Calculated properties

wet-etch step in which aqueous F⁻ breaks the Si-N bond of the SiCN cluster model SiF3-N(CH3)SiH3, 3 additional explicit water molecules, 1 M etchant, associative mechanism; DLPNO-CCSD(T)/CBS//B3LYP-D4 plus ωB97M-V/SMD solvation (remark: this method missed its lab check; no saddle was found, so a constrained structure stands in for it; in ωB97M-V/SMD it lies below a neighboring minimum, so is no barrier from that side); Gibbs energy of the first transition state relative to the separated reactants (Si-F forms, 25 °C) 35.4 kJ/mol
Si-O bond breaking by H3PO4(aq) plus H3O⁺(aq) in SiO2 modeled as a SiF3-OSi(OH)3 cluster, 1 M pre-complexed etchant, +3 explicit H2O, associative route; ωB97M-V/C-PCM//B3LYP-D4 (remark: this method missed its lab check; in ωB97M-V/SMD it lies below a neighboring minimum, so is no barrier from that side); Gibbs energy of the first transition state relative to the separated reactants (Si-O forms and H transfer, 25 °C) 38.2 kJ/mol
the aqueous cleavage of the Si-Ge bond of Si(GeH3)(SiH3)(OH)-GeH3 (a cluster model of SiGe) by F⁻, 3 further explicit waters, etchant at 1 mol/L, associative path; ωB97M-V/C-PCM//B3LYP-D4 (remark: this method missed its lab check; the vibrations don't confirm a saddle); Gibbs energy of the first transition state relative to the separated reactants (Si-F forms, 25 °C) 29.2 kJ/mol
Si-N bond breaking in silicon nitride (modeled by the cluster Si(NH2)F2-N(SiH3)2) by an aqueous etchant of HF plus HCl, 1 M pre-complexed etchant, +3 explicit H2O, associative route; PBE0-D3(BJ)/SMD//B3LYP-D4 (remark: this method missed its lab check; in ωB97M-V/SMD it lies below a neighboring minimum, so is no barrier from that side); Gibbs energy of the first transition state relative to the separated reactants (Si-F forms and H transfer, 25 °C) 19.8 kJ/mol; Gibbs energy of the third transition state relative to the separated reactants (H transfer, 25 °C) -32.5 kJ/mol
NH2O⁻-induced splitting of SiH(GeH3)2-GeH3 (SiGe model cluster) at its Si–Ge bond under aqueous conditions, 3 additional explicit water molecules, 1 M etchant, associative mechanism; r²SCAN-D4/SMD//B3LYP-D4 (remark: this method missed its lab check; no saddle was found, so a constrained structure stands in for it); Gibbs energy of the first transition state relative to the separated reactants (Si-O forms, 25 °C) 32.1 kJ/mol; Gibbs energy of the second transition state relative to the separated reactants (Si-Ge breaks, 25 °C) 47.6 kJ/mol
aqueous reaction of H2SO5 with Ge(GeH3)(OH)2-GeH3 (a model cluster for germanium) that oxidizes the Ge–Ge bond, 3 extra waters included explicitly, relative to the preassociated etchant at 1 M, multistep oxidation path; ωB97M-V/SMD//B3LYP-D4 (remark: this method missed its lab check; no saddle was found, so a constrained structure stands in for it); Gibbs energy of the first transition state relative to the separated reactants (Ge-O forms and H transfer, 25 °C) 49.4 kJ/mol
Si-H bond oxidation by H2O2 together with NH3 in water, with the Si(SiH3)2F-H cluster representing silicon, 3 extra waters included explicitly, relative to the preassociated etchant at 1 M, multistep oxidation path; LC-ωPBE-D3(BJ)/SMD//B3LYP-D4 (remark: this method missed its lab check; no saddle was found, so a constrained structure stands in for it); Gibbs energy of the first transition state relative to the separated reactants (Si-O forms and H transfer, 25 °C) 34.6 kJ/mol
Si-Si bond cleavage in SiF3-SiH2F (a cluster model of silicon) by F⁻ in aqueous solution, 3 additional explicit water molecules, 1 M etchant, associative mechanism; DLPNO-CCSD(T)/CBS//B3LYP-D4 plus ωB97M-V/SMD solvation (remark: this method missed its lab check; no saddle was found, so a constrained structure stands in for it); Gibbs energy of the first transition state relative to the separated reactants (Si-F forms, 25 °C) 38.8 kJ/mol; Gibbs energy of the third transition state relative to the separated reactants (Si-Si breaks, 25 °C) 54.5 kJ/mol
Si–O bond scission in aqueous SiH2(GeH3)-OH, a molecular model of SiGe, by H2O with the aid of H3PO4, 3 additional explicit water molecules, 1 M etchant, associative mechanism; ωB97M-V/SMD//B3LYP-D4 (remark: this method missed its lab check; in ωB97M-V/SMD it lies below a neighboring minimum, so is no barrier from that side); Gibbs energy of the first transition state relative to the separated reactants (Si-O forms and H transfer, 25 °C) 48.4 kJ/mol; Gibbs energy of the second transition state relative to the separated reactants (Si-O breaks and H transfer, 25 °C) 52.3 kJ/mol
the aqueous cleavage of the Si-N bond of Si(NH2)F2-N(SiH3)2 (a cluster model of silicon nitride) by water (helped by H3PO4), 3 further explicit waters, etchant at 1 mol/L, associative path; r²SCAN-D4/SMD//B3LYP-D4 (remark: this method missed its lab check); Gibbs energy of the first transition state relative to the separated reactants (Si-O forms, 25 °C) 32.0 kJ/mol
Si–H bond cleavage in SiF3-H by NH2O⁻ in aqueous solution, 3 additional explicit water molecules, 1 M etchant, associative mechanism; DLPNO-CCSD(T)/CBS//B3LYP-D4 plus ωB97M-V/SMD solvation (remark: this method missed its lab check; no saddle was found, so a constrained structure stands in for it); Gibbs energy of the first transition state relative to the separated reactants (Si-O forms, 25 °C) 39.0 kJ/mol
solution-phase oxidation by ClO⁻ of the Si–Si linkage in SiH2F–SiH3 (a cluster mimicking silicon, with water as solvent), explicit solvation by 3 extra waters, 1 molar etchant, oxidation in more than one elementary step; PBE0-D3(BJ)/SMD//B3LYP-D4 (remark: this method missed its lab check; no saddle was found, so a constrained structure stands in for it); Gibbs energy of the first transition state relative to the separated reactants (Si-O forms, 25 °C) 41.6 kJ/mol
the aqueous cleavage of the Sn-O bond of Sn(CH3)2(OH)-OSn(OH)2CH3 (a cluster model of a tin-oxo resist) by HCl, 3 further explicit waters, etchant at 1 mol/L, its parts already together, a path on which the metal first binds the new group; ωB97M-V/SMD//B3LYP-D4 (remark: this method missed its lab check; the vibrations don't confirm a saddle; includes the metal's uptake of water; the metal may hold too few waters; forms with a further bridge, which can be much lower, were left out); Gibbs energy of the first transition state relative to the separated reactants (Sn-Cl forms, 25 °C) -31.2 kJ/mol
aqueous-phase H2O2 oxidation of the Si(OH)3-SiH2F cluster model of Si at its Si-Si bond, explicit solvation by 3 extra waters, 1 molar etchant, oxidation in more than one elementary step; ωB97M-V/SMD//B3LYP-D4 (remark: this method missed its lab check; in ωB97M-V/SMD it lies below a neighboring minimum, so is no barrier from that side); Gibbs energy of the first transition state relative to the separated reactants (Si-O forms and H transfer, 25 °C) 32.9 kJ/mol